Calculated properties

BaSb in P6̄2m by r2SCAN+rVV10 → magnetization M 0.0 μ_B/atom
Mn₃Se₄ in C2/m by r²SCAN → magnetization M 1.9 μ_B/atom
ZnFeSb in F4̄3m by r²SCAN → magnetization M 0.0 μ_B/atom
CrLiGeO₄ in P4̄m2 by HSE → magnetization M 0.0 μ_B/atom
AlGdSi in P6̄m2 by r²SCAN → magnetization M 0.0 μ_B/atom
AuLaGe in P2₁3 by r²SCAN → magnetization M 0.0 μ_B/atom
ScTl₂KF₆ in R3̄ by r²SCAN → magnetization M 0.0 μ_B/atom
MgYbSi in Pnma by GGA-PBE → magnetization M 0.0 μ_B/atom
Zn₂NiTi in Fm3̄m by r²SCAN → magnetization M 0.0 μ_B/atom
NiAg₃TeF₃ in P6₃22 by GGA-PBE → magnetization M 0.2 μ_B/atom
1T-titanium(IV) sulfide by r2SCAN+rVV10 → magnetization M 0.0 μ_B/atom
KMn5O10 in P-1 by r2SCAN+U → magnetization M 0.6 μ_B/atom
Sn₂InSm in P4/mmm by r²SCAN (remark: 4f moments left out) → magnetization M 0.0 μ_B/atom
Be₅Co in P3̄m1 by r²SCAN → magnetization M 0.1 μ_B/atom
Sr₂RbCsBr₆ in Immm by r²SCAN → magnetization M 0.0 μ_B/atom
InYBa₂S₅ in Cmc2₁ by GGA-PBE → magnetization M 0.0 μ_B/atom
KOH·H₂O in Pmm2 by r2SCAN+rVV10 → magnetization M 0.0 μ_B/atom
Sr3(OH)2F4 in I4/mmm by r2SCAN+rVV10 → magnetization M 0.0 μ_B/atom
OsCr₂Si in F4̄3m by r²SCAN → magnetization M 0.0 μ_B/atom
Zn₄KAs₃ in Cmcm by r²SCAN → magnetization M 0.0 μ_B/atom
LiH2PO4 in Fdd2 by HSE → magnetization M 0.0 μ_B/atom
AlScSi in I4/mmm by r²SCAN → magnetization M 0.0 μ_B/atom
Mo₂MnO₆ in P4₂/mnm by r2SCAN+U → magnetization M 0.8 μ_B/atom
La₇K₄Cl₂₅ in P2₁/m by r²SCAN → magnetization M 0.0 μ_B/atom
Ru₃KO₆ in P1̄ by r2SCAN+rVV10 → magnetization M 0.0 μ_B/atom
V₃CAs in Pnma by DFT-LDA → magnetization M 0.0 μ_B/atom
iron(III) oxide in C2/m by r2SCAN+U → magnetization M 0.0 μ_B/atom; vs lab value: Fe2O3 (phase not stated): saturation moment per atom = 0.48 μB (saturation moment at 0 K, printed per Fe atom, ferromagnetic form)
CrDy₂SbO₇ in Imma by r2SCAN+U (remark: 4f moments left out; the magnetic order is undecided) → magnetization M 0.3 μ_B/atom
ZnNaB₂O₄F in P2₁ by r2SCAN+rVV10 → magnetization M 0.0 μ_B/atom
HgK₄As₂ in R3̄m by HSE → magnetization M 0.0 μ_B/atom
PtTl₂F₆ in P3̄m1 by r2SCAN+rVV10 → magnetization M 0.0 μ_B/atom
MgY₂Ge₂ in P4/mbm by GGA-PBE → magnetization M 0.0 μ_B/atom